Formula	Space group	Method	Result
Hf₂Nb₃Si₄	P2₁/c, no. 14	r2SCAN	avg. Bader charge (Hf) 1.48 e; avg. Bader charge (Nb) 0.78 e; avg. Bader charge (Si) -1.32 e
K₂NiCrSe₄	Fddd, no. 70	r²SCAN+rVV10	volume per atom 26 Å³/atom
LaRhGa₃	Cmcm, no. 63	r2SCAN	CIELAB lightness L* 75; CIE 1976 a* coordinate 4; b* (CIELAB color) 2; CIELAB chroma 4
Li₂CaUTe₄	P2/m, no. 10	r²SCAN+rVV10	number of 6d electrons per uranium atom in filled states 2.5; number of 5f electrons per uranium atom in filled states 2.9; centre of gravity of the occupied U 5f states with respect to the Fermi energy -1.11 eV; number of 5s electrons per tellurium atom in filled states 1.7; centre of gravity of the occupied Te 5s states with respect to the Fermi energy -10.79 eV; number of 5p electrons per tellurium atom in filled states 4.8